First-principles data

Task: estimate the DFT (PBEsol) result for Si_Hf in W(001)/o-Hf0.5Zr0.5O2/W(001) (1.0 Å from the electrode's outer plane at interface 1, at a site bonded to 6 O, 7.5×10¹³ per cm²) (remark: one site in one model; the defect moves or rebonds away from this site; includes a wider rearrangement of the stack; not checked against measurements).
Answer: ΔEf at EF = EF(electrode), w.r.t. Si and hcp-Hf 1.39 eV

Q: What does ωB97M-V//r2SCAN+rVV10 give for the reaction [C2F3O2]* + MoO2Cl2 → Cl* + [C2F3O2]MoO2Cl* at a full inhibitor layer of CF3COOH (bound by CF3COOH + OH* → C2O2F3* + H2O; 3.6 per nm²) on amorphous Al2O3 with 7.2 OH per nm² (1.11 nm² cell) (remark: not checked against measurements; a chelated product may be lower; one patch of a glass that a learned potential made; other bonds change too; the slab has a lower form)?
A: The reaction energy with the products still adsorbed, referenced to the separated reactants is 0.23 eV.

Task: estimate the DFT (r2SCAN) result for an O atom (bonded to 2 In, 1 Ga and 1 Zn; to 1 In, 1 Ga and 1 Zn without the defect; 3.11 Å from the defect) at interstitial H (charge -1; as a hydroxyl; nearest metals In at 2.7 Å, In at 2.8 Å, In at 2.9 Å, Ga at 2.9 Å and Ga at 2.9 Å) in a-In–Ga–Zn–O with cation ratio In:Ga:Zn = 2:1:1 (remark: such values missed their lab check; a learned potential made the glass; metals trap two of the electrons, and in HSE06 such forms are almost never as stable as charge +1; includes a lasting rearrangement of the glass).
Answer: ¹⁷O C_Q -2.40 MHz and η (EFG) 0.69

Q: What does transition-state theory on HSE06-D3(BJ)//r2SCAN+rVV10 give for Ge2H6 adsorbed on H-passivated Ge(100)-2×1 with each dimer atom bonded to one H (1.28 nm² cell) (remark: not checked against measurements)?
A: The lg(k_des/s⁻¹), molecular desorption, T = 150 °C is 10.2, the lg(k_des/s⁻¹), molecular desorption, T = 250 °C is 11.3, the lg(k_des/s⁻¹), molecular desorption, T = 350 °C is 12.0 and the lg(k_des/s⁻¹), molecular desorption, T = 450 °C is 12.5.

Task: estimate the transition-state theory on r2SCAN+rVV10 result for the reaction O-H* + Hf(NMe2)4 → O-Hf(NMe2)3* + HNMe2 (Hf(NMe2)4 = tetrakis(dimethylamido)hafnium) at a full inhibitor layer of bis(dimethylamino)dimethylsilane (bound by SiMe2(NMe2)2 + H* → SiC4H12N* + C2H7N; 1.4 per nm²) on Cu2O(100) with 5.6 bridging OH per nm² (a model of copper's native oxide) (1.43 nm² cell, gas at 10 Pa) (remark: not checked against measurements; with estimated vibrations).
Answer: Arrhenius activation energy of the gaseous product's desorption step, 250 °C 0.53 eV, log10 of the pre-exponential factor for product desorption in s⁻¹ at 250 °C 16.8 and log10 k in s⁻¹ for the product desorption step at 250 °C 11.8

Task: estimate the DFT (PBEsol) result for an adsorbed Cu monomer on C-modified Rh(111) (¼ ML C) (remark: not checked against measurements; the added element's arrangement is assumed).
Answer: activation energy for adatom hopping along the easiest direction 0.443 eV

Task: estimate the r2SCAN+rVV10 result for the reaction HfCl2* + 2 F* → Hf vacancy + HfF2Cl2(g) at a top Hf atom (originally bonded to already come out onto the surface, 6.3 Å from its site, and has 6 F) on fluorinated monoclinic HfO2(-111) surface at a F coverage of 18.3 nm⁻² (in a rebuilt form of the surface, 1.31 nm² cell) (remark: not checked against measurements; the surface has many rebuilt forms, and lower ones may exist; the surface is metastable, as it has a lower form).
Answer: E_des of the etch product 2.75 eV

Task: estimate the r2SCAN+rVV10 result for the reaction Si-H* + GaMe3 → Si-GaMe2* + CH4 (ligand exchange on a hydrogen-ended surface) on Si(111) with a monolayer of hydrogen (one H bound to each top Si) (1.15 nm² cell).
Answer: ΔE_ZPE for the forward barrier from the adsorbed state 0.01 eV, ZPE correction to the TS energy (relative to separated reactants) 0.03 eV, ZPE correction to the pre-reaction adsorption energy 0.02 eV and zero-point contribution to the reaction energy, with reactants and products each at infinite separation 0.08 eV